Simulation summary

RPBE on r2SCAN+rVV10 geometries run on one Cd atom on suspended single-layer 1H-WSe₂ with one O substituting for Se on the upper side (remark: not checked against measurements) finished: Eb(top→bottom) through the sheet, referenced to the landing site = 6.26 eV, permeation barrier through the sheet from the lower side, relative to the adsorption site where the atom lands = 6.34 eV
RPBE+D4 run on W at the Ir(111)/bilayer graphene coincidence interface, one solute atom per 0.83 nm², matched at 13:16 surface cells, rotated by 13.9°, graphene strained by -0.5% and -0.5% (remark: the same calculation in r2SCAN missed its lab check; an idealized interface, with no sites tried inside the graphene) finished: change in work of separation per solute atom (Rice-Wang model, solute left on the graphene surface, negative for embrittlement) = 9.47 eV
rev-vdW-DF2 run on surface reaction Co(CH₂CHCH₂)(CO)₃* + O* ⟶ Co(CH₂CHCH)(CO)₃* + OH* on the Co(0001) slab finished: zero-point energy correction to the forward activation energy = -0.11 eV
r2SCAN on HSE06 geometries run on monoclinic HfO₂, substitutional Zr impurity at the Hf site neighboring a substitutional C impurity at the O site, charge +3, spin 1/2, on the O site with 3 Hf at a mean 2.08 Å, about C1 symmetry finished: integrated spin density summed over all C sites = 0.54 electrons, integrated spin density summed over all Hf sites = 0.16 electrons, integrated spin density summed over all O sites = 0.29 electrons, integrated spin density summed over all Zr sites = 0.01 electrons
r2SCAN+rVV10 run on N₂ on GaN(0001) with the top Ga atoms 75% OH- and 25% H₂O-covered, coverage 0.95 per nm², intact (remark: the slab has an unscreened polarization field; the surface is metastable, as it has a lower form) finished: q_ads (Bader, net) = 0.00 e, VL shift upon adsorption = -0.01 eV
r2SCAN on r2SCAN+rVV10 geometries run on amorphous WO3, one H2 molecule, at one cell's lowest site, centred 2.89 Å from the nearest atom of the undisturbed glass, closest contact H to O 2.65 Å (remark: not checked against measurements; a learned potential made the glass; its cells are open ones, with large voids) finished: binding energy of the dissolved species in the host (free gas as zero, negative if bound) = -0.07 eV
DFT-HSE06 run on m-ZrO₂, substitutional Ge impurity at the Zr site neighboring a substitutional C impurity at the O site, in its lowest form at each charge (remark: not checked against measurements) finished: lowest eigenvalue of the elastic dipole tensor in charge state -2, with the Fermi level at the VBM (positive for lattice expansion) = -5.3 eV, middle principal elastic dipole moment at charge -2, Fermi level at VBM (sign convention: positive expands the crystal) = 5.5 eV, largest elastic dipole eigenvalue at charge -2, Fermi energy at the valence-band maximum (positive if the lattice expands) = 17.3 eV
LC-ωPBE-D3(BJ)/SMD//B3LYP-D4 run on acidic In–N hydrolysis (cluster: In(NH₂)₂(NH₃)-NHIn(NH₂)₂(NH₃), model for: InN, etchant: aq. H₃O⁺), 3 further explicit waters, etchant at 1 mol/L, hydrolysis (remark: this method missed its lab check; includes the metal's uptake of water; the metal may hold too few waters; forms with a further bridge, which can be much lower, were left out) finished: ΔG(separated reactants → reactant complex) at 25 °C = -353.7 kJ/mol, free energy change from the separate reactants to the In-N bond-breaking transition state at 25 °C = -274.6 kJ/mol, ΔGPC relative to isolated reactants (T = 25 °C) = -312.5 kJ/mol